Within MACE-MPA-0 (machine-learned potential), the (100) facet of iridium monoboride in Cmcm, no. 63 (10.1 Å thick layer) is found to have a γ_surf of 2.22 J m⁻².
Within DFT-PBEsol, Ba2HgAsBi in Cmc21 is found to have a cell volume per atom of 34.5 Å^3/atom.
monoclinic hafnium molybdate in C2/c, no. 15 was studied in hybrid DFT (HSE06), where its average bond length from Hf to its 8 closest atoms equals 2.182 Å.
A (100)-cut slab of Au2Zr (t ≈ 7 Å, outermost Au atoms replaced with Pd) was studied in DFT-PBEsol, where its density of states within about 0.2 eV of the Fermi energy equals 1.232 states/eV per atom.
Within GAM, Mg3Sn3TaZn3Zr2 in P-1, no. 2 is found to have a formation energy per atom of -0.12 eV atom⁻¹.
Within r2SCANh, a neutral Ga vacancy defect (v(Ga)) (site 2 of 8) in ordered GaSe0.375S0.625 in P1, no. 1 (periodic cell with 32 atoms) is found to have a calculated energy gap between occupied and unoccupied states of 0.000 eV.
Within DFT (LDA), the (11-20) facet of Al2Cu4Ni in R3m, no. 160 (6.6 Å thick layer) is found to have a density of states within about 0.2 eV of the Fermi energy of 0.457 states/eV per atom.
Zr2TaSe5Te in Cm was studied in r2SCAN+D3(BJ), where its mean interlayer spacing ⟨d⟩ equals 6.372 Å.
Within r2SCAN+rVV10, the (10-10) facet of La3NiPt2Sn3 in P-62m, no. 189 (13.1 Å thick layer) is found to have a density of states within about 0.2 eV of the Fermi energy of 0.481 states/eV per atom.
Within SCAN+rVV10, GaPdY2 in P21/m, no. 11 is found to have a density of states within about 0.4 eV of the Fermi energy of 0.634 states/eV per atom.
A neutral Co-on-Al antisite defect (Co(Al)) (next to 6 Al, 3 Co and 3 Cu) in Al6CoCu2Ir in P3m1, no. 156 (periodic cell with 40 atoms) was studied in MS0 (remark: doubtful), where its density of states within about 0.4 eV of the Fermi energy equals 0.298 states/eV per atom, its spin polarization near the Fermi level equals -6.07 %, its total spin magnetic moment of the cell equals 2.955 μ_B and its highest spin magnetic moment among all atomic sites equals 1.870 μ_B.
Within DFT-PBEsol, CdHgTe4Zn2 in I-4, no. 82 is found to have a formation energy per atom of -0.33 eV atom⁻¹.
Within DFT (LDA), a neutral Li interstitial in ScInAl2N4 in P3m1 (32-atom cell) (remark: doubtful) is found to have a total spin magnetic moment of the cell of 0.001 μ_B and a highest spin magnetic moment among all atomic sites of 0.000 μ_B.
Within optB88-vdW, a Pt-for-Ir substitution (Pt(Ir)) in InIr2Sc4 in R-3m, no. 166 (substituted fraction x = 1/8) (remark: doubtful: it includes the strain energy of another functional's geometry) is found to have a substitution energy of -0.47 eV.
Ba4Hf2S12TiZr in I4mm, no. 107 was studied in DFT (r2SCAN), where its direction-averaged hole mass mh (harmonic mean) equals 0.591 m₀.
A Hf-for-vanadium substitution (Hf(V)) in wolframite-type indium vanadate (substituted fraction x = 1/4) was studied in DFT (r2SCAN), where its total spin magnetic moment of the cell equals 1 μ_B and its highest spin magnetic moment among all atomic sites equals 0.418 μ_B.
Within DFT (r2SCAN), a Ni-for-Co substitution (Ni(Co)) in CoIn5 in I4/mcm, no. 140 (substituted fraction x = 1/4) is found to have a lattice parameter a of 6.978 Å, a c lattice constant of 10.76 Å, an average bond length at the dopant site (10 nearest neighbors) of 2.854 Å and a relative variation of the volume per atom of -0.219 %.
Within DFT (LDA), the (11-20) facet of I3InSn in R-3, no. 148 (8.0 Å thick layer) (remark: doubtful: it includes the strain energy of another functional's geometry) is found to have a γ_surf of 0.15 J m⁻².
The (110) facet of Co5Ga4Mn in P4/mmm, no. 123 (8.0 Å thick layer) was studied in DFT (r2SCAN) (remark: doubtful), where its density of states within about 0.2 eV of the Fermi energy equals 0.491 states/eV per atom, its spin polarization near the Fermi level equals -5.91 % and its highest spin magnetic moment among all atomic sites equals 3.678 μ_B.
CuIn3Ir2Mg3 in P-62m, no. 189 was studied in TM, where its density of states within about 0.4 eV of the Fermi energy equals 0.409 states/eV per atom.
Within DFT-PBEsol, C3Cr2Ta2 in C2/m, no. 12 is found to have a separation of the closest pair of atoms of 1.942 Å.
Within HSEsol, a Hg-for-Zn substitution (Hg(Zn)) in CdMgTe4Zn2 in Amm2, no. 38 (substituted fraction x = 1/8) is found to have a calculated widest DOS gap near the Fermi level EF of 1.762 eV and a calculated energy gap between occupied and unoccupied states of 1.762 eV.
Within vdW-DF-cx, the (100) surface of CaZn2GaAl in Imm2 (8.1 Å film) is found to have a work function Φ of 3.52 eV.
Within DFT-PBEsol, Ag substituting for Au in CaAu2Zn2Ga2 in R-3m (12.5% Ag) is found to have a density of states within about 0.4 eV of the Fermi energy of 0.368 states/eV per atom.
Within r2SCAN+D3(BJ), BaFMgP in P4/nmm, no. 129 is found to have a calculated widest DOS gap near the Fermi level EF of 2.135 eV and a calculated energy gap between occupied and unoccupied states of 2.135 eV.
An Au-for-Si substitution (Au(Si)) in hafnon (hafnium orthosilicate) (substituted fraction x = 1/6) was studied in vdW-DF-C09, where its total spin magnetic moment of the cell equals 1 μ_B and its highest spin magnetic moment among all atomic sites equals 0.278 μ_B.
An As-for-Se substitution (As(Se)) in Ga2SeTe2 in Cc, no. 9 (substituted fraction x = 1/6) was studied in DFT (r2SCAN), where its lattice parameter a equals 12.44 Å, its b lattice parameter equals 7.115 Å, its c lattice constant equals 7.947 Å, its average bond length at the dopant site (2 nearest neighbors) equals 2.412 Å and its relative variation of the volume per atom equals -0.143 %.
Within DFT (r2SCAN), a Ge-for-Ga substitution (Ge(Ga)) in GaMoNbTi in P4mm, no. 99 (substituted fraction x = 1/8) is found to have a substitution energy of -0.05 eV.
Within hybrid DFT (HSE06), a neutral Sn-on-Fe antisite defect (Sn(Fe)) (next to 8 Fe and 3 Sn) in Fe5Sn in P-3m1, no. 164 (periodic cell with 36 atoms) (remark: doubtful) is found to have a total spin magnetic moment of the cell of 79.77 μ_B.
Within N12, the (001) facet of Pt3Sn2 in Pnma, no. 62 (8.8 Å thick layer) (remark: doubtful) is found to have a density of states within about 0.2 eV of the Fermi energy of 0.616 states/eV per atom.
The (111) facet of L12 Pd3Y (11.7 Å thick layer) was studied in DFT (r2SCAN), where its average nearest-neighbor distance equals 2.857 Å, its film thickness (nucleus to nucleus) equals 9.450 Å and its separation of the closest pair of atoms equals 2.842 Å.
The (001) facet of MnPd4 in I4/m, no. 87 (5.9 Å thick layer) was studied in DFT (r2SCAN) (remark: not the ground state), where its net magnetic moment μ equals 1.01 μ_B/atom.